Computed values

At the HSE06 level, LaCuZnGa2 (space group I-4m2) shows an elastic stiffness coefficient c33 of 124.1 GPa, an elastic stiffness coefficient c44 of 57.26 GPa, a Poisson's ratio νH in the Hill approximation of 0.230, a longitudinal sound velocity vl (polycrystalline) of 4.626 km s⁻¹, a transverse elastic wave velocity in the polycrystal of 2.739 km s⁻¹ and a Debye temperature from elastic constants of 336.7 K.
According to PBEsol, Sr2AuN (space group R-3m) has an elastic stiffness coefficient c33 of 90.14 GPa, an elastic stiffness coefficient c44 of 29.02 GPa, a Poisson's ratio νH in the Hill approximation of 0.279, a longitudinal sound velocity vl (polycrystalline) of 3.459 km s⁻¹, a transverse elastic wave velocity in the polycrystal of 1.916 km s⁻¹ and a Debye temperature from elastic constants of 222.4 K.
At the PBEsol level, Sc3ZnIn3Si2 (space group P-62m) shows an elastic stiffness coefficient c33 of 131.0 GPa, an elastic stiffness coefficient c44 of 42.59 GPa, a Poisson's ratio νH in the Hill approximation of 0.296, a longitudinal sound velocity vl (polycrystalline) of 4.907 km s⁻¹, a transverse elastic wave velocity in the polycrystal of 2.640 km s⁻¹ and a Debye temperature from elastic constants of 327.9 K.
According to PBEsol, Ti3ZnN (space group P6_3/mmc) has an elastic stiffness coefficient c33 of 316.8 GPa, an elastic stiffness coefficient c44 of 63.95 GPa, a Poisson's ratio νH in the Hill approximation of 0.243, a longitudinal sound velocity vl (polycrystalline) of 6.963 km s⁻¹, a transverse elastic wave velocity in the polycrystal of 4.055 km s⁻¹ and a Debye temperature from elastic constants of 564.6 K.
At the PBEsol level, NbZr2CN2 (space group I4mm) shows an elastic stiffness coefficient c33 of 591.7 GPa, an elastic stiffness coefficient c44 of 134.9 GPa, an orientationally averaged unscreened plasma frequency of 6.585 eV, an ab-plane unscreened plasma frequency of 7.552 eV, an unscreened plasma frequency along c of 4.002 eV and an orientation-averaged ρλ product of 8.995 10⁻¹⁶ Ω m².
At the PBEsol level, SrPt3P (space group I4mm) shows an elastic stiffness coefficient c33 of 250.5 GPa, an elastic stiffness coefficient c44 of 63.69 GPa, an orientationally averaged unscreened plasma frequency of 3.771 eV, an ab-plane unscreened plasma frequency of 3.368 eV, an unscreened plasma frequency along c of 4.470 eV and an orientation-averaged ρλ product of 12.73 10⁻¹⁶ Ω m².
At the PBEsol level, MgSc2CSb (space group P4/mmm) shows an elastic stiffness coefficient c33 of 187.4 GPa, an elastic stiffness coefficient c44 of 72.35 GPa, an orientationally averaged unscreened plasma frequency of 3.426 eV, an ab-plane unscreened plasma frequency of 3.205 eV, an unscreened plasma frequency along c of 3.830 eV and an orientation-averaged ρλ product of 19.33 10⁻¹⁶ Ω m².
According to PBEsol, La6Zn4AlIn (space group I4/mmm) has an elastic stiffness coefficient c33 of 69.19 GPa, an elastic stiffness coefficient c44 of 38.04 GPa, a Poisson's ratio νH in the Hill approximation of 0.294, a longitudinal sound velocity vl (polycrystalline) of 3.616 km s⁻¹, a transverse elastic wave velocity in the polycrystal of 1.952 km s⁻¹ and a Debye temperature from elastic constants of 218.8 K.
At the PBEsol level, Na2PbHgCl6 (space group R3) shows an elastic stiffness coefficient c33 of 34.86 GPa, an elastic stiffness coefficient c44 of 8.69 GPa, a highest zone-center phonon frequency of the computed cell of 238.6 cm^-1, a Poisson's ratio νH in the Hill approximation of 0.372, a longitudinal sound velocity vl (polycrystalline) of 2.968 km s⁻¹ and a transverse elastic wave velocity in the polycrystal of 1.340 km s⁻¹.
At the PBEsol level, SrTa2Pt2 (space group I4/mmm) shows an elastic stiffness coefficient c33 of 155.0 GPa, an elastic stiffness coefficient c44 of 51.84 GPa, an orientationally averaged unscreened plasma frequency of 4.103 eV, an ab-plane unscreened plasma frequency of 4.053 eV, an unscreened plasma frequency along c of 4.202 eV and an orientation-averaged ρλ product of 16.55 10⁻¹⁶ Ω m².
At the PBEsol level, La3ZnAl3Si2 (space group P-62m) shows an elastic stiffness coefficient c33 of 130.1 GPa, an elastic stiffness coefficient c44 of 69.98 GPa, a Poisson's ratio νH in the Hill approximation of 0.281, a longitudinal sound velocity vl (polycrystalline) of 4.927 km s⁻¹, a transverse elastic wave velocity in the polycrystal of 2.718 km s⁻¹ and a Debye temperature from elastic constants of 323.2 K.
At the PBEsol level, Co3Ga2Al (space group P4/mmm) shows an elastic stiffness coefficient c33 of 275.0 GPa, an elastic stiffness coefficient c44 of 132.6 GPa, a Poisson's ratio νH in the Hill approximation of 0.299, a longitudinal sound velocity vl (polycrystalline) of 6.213 km s⁻¹, a transverse elastic wave velocity in the polycrystal of 3.324 km s⁻¹ and a Debye temperature from elastic constants of 491.4 K.
At the HSE06 level, AgCuF6 (space group P312) shows an elastic stiffness coefficient c33 of 136.2 GPa, an elastic stiffness coefficient c44 of 65.19 GPa, a maximum local spin moment of 1.250 μB, a Poisson's ratio νH in the Hill approximation of 0.267, a longitudinal sound velocity vl (polycrystalline) of 5.106 km s⁻¹ and a transverse elastic wave velocity in the polycrystal of 2.877 km s⁻¹.
At the PBEsol level, KAg2YCl6 (space group R-3) shows an elastic stiffness coefficient c33 of 18.89 GPa, an elastic stiffness coefficient c44 of 4.69 GPa, a Poisson's ratio νH in the Hill approximation of 0.339, a longitudinal sound velocity vl (polycrystalline) of 2.660 km s⁻¹, a transverse elastic wave velocity in the polycrystal of 1.312 km s⁻¹ and a Debye temperature from elastic constants of 142.8 K.
According to PBEsol, MgInGaHfO6 (space group R3) has an elastic stiffness coefficient c33 of 261.4 GPa, an elastic stiffness coefficient c44 of 70.56 GPa, a highest zone-center phonon frequency of the computed cell of 661.7 cm^-1, an energy relative to the composition-weighted average of MgGa2HfO6 and MgIn2HfO6 in their R3 forms of 12.29 meV atom⁻¹, a Poisson's ratio νH in the Hill approximation of 0.317 and a longitudinal sound velocity vl (polycrystalline) of 6.168 km s⁻¹.
According to PBEsol, Mg2HgZnTe4 (space group I-42m) has an elastic stiffness coefficient c33 of 52.74 GPa, an elastic stiffness coefficient c44 of 18.74 GPa, a highest zone-center phonon frequency of the computed cell of 260.1 cm^-1, a Poisson's ratio νH in the Hill approximation of 0.342, a longitudinal sound velocity vl (polycrystalline) of 3.344 km s⁻¹ and a transverse elastic wave velocity in the polycrystal of 1.639 km s⁻¹.
At the PBEsol level, LuCuO2 (space group R-3m) shows an elastic stiffness coefficient c33 of 320.9 GPa, an elastic stiffness coefficient c44 of 14.66 GPa and a Poisson's ratio νH in the Hill approximation of 0.371.
At the HISS level, Hf2WAl3 (space group R-3m) shows an elastic stiffness coefficient c33 of 310.0 GPa, an elastic stiffness coefficient c44 of 131.7 GPa, a Poisson's ratio νH in the Hill approximation of 0.212, a longitudinal sound velocity vl (polycrystalline) of 5.628 km s⁻¹, a transverse elastic wave velocity in the polycrystal of 3.401 km s⁻¹ and a Debye temperature from elastic constants of 432.3 K.
According to PBEsol, W2GeSi3 (space group P4/mmm) has an elastic stiffness coefficient c33 of 515.3 GPa, an elastic stiffness coefficient c44 of 197.7 GPa, a Poisson's ratio νH in the Hill approximation of 0.172, a longitudinal sound velocity vl (polycrystalline) of 6.677 km s⁻¹, a transverse elastic wave velocity in the polycrystal of 4.204 km s⁻¹ and a Debye temperature from elastic constants of 575.1 K.
According to PBEsol, Nb2SiC (space group P6_3/mmc) has an elastic stiffness coefficient c33 of 334.2 GPa, an elastic stiffness coefficient c44 of 197.4 GPa, a Poisson's ratio νH in the Hill approximation of 0.275, a longitudinal sound velocity vl (polycrystalline) of 7.402 km s⁻¹, a transverse elastic wave velocity in the polycrystal of 4.122 km s⁻¹ and a Debye temperature from elastic constants of 571.9 K.
According to PBEsol, TaWMoAs3 (space group R3) has an elastic stiffness coefficient c33 of 398.1 GPa, an elastic stiffness coefficient c44 of 176.9 GPa, an orientationally averaged unscreened plasma frequency of 4.475 eV, an ab-plane unscreened plasma frequency of 3.896 eV, an unscreened plasma frequency along c of 5.453 eV and an orientation-averaged ρλ product of 11.83 10⁻¹⁶ Ω m².
At the PBEsol level, Mg2Cd4SeTe5 (space group P3m1) shows an elastic stiffness coefficient c33 of 65.43 GPa, an elastic stiffness coefficient c44 of 11.68 GPa, a Poisson's ratio νH in the Hill approximation of 0.352, a longitudinal sound velocity vl (polycrystalline) of 3.393 km s⁻¹, a transverse elastic wave velocity in the polycrystal of 1.619 km s⁻¹ and a Debye temperature from elastic constants of 169.3 K.
According to PBEsol, Pb4SnSe2Te3 (space group R3m) has an elastic stiffness coefficient c33 of 69.56 GPa, an elastic stiffness coefficient c44 of 47.24 GPa, a Poisson's ratio νH in the Hill approximation of 0.251, a longitudinal sound velocity vl (polycrystalline) of 3.300 km s⁻¹, a transverse elastic wave velocity in the polycrystal of 1.902 km s⁻¹ and a Debye temperature from elastic constants of 200.4 K.
At the HSE06 level, Sr2Pt3Ge (space group R-3m) shows an elastic stiffness coefficient c33 of 189.6 GPa, an elastic stiffness coefficient c44 of 18.28 GPa, a Poisson's ratio νH in the Hill approximation of 0.346, a longitudinal sound velocity vl (polycrystalline) of 3.700 km s⁻¹, a transverse elastic wave velocity in the polycrystal of 1.793 km s⁻¹ and a Debye temperature from elastic constants of 221.2 K.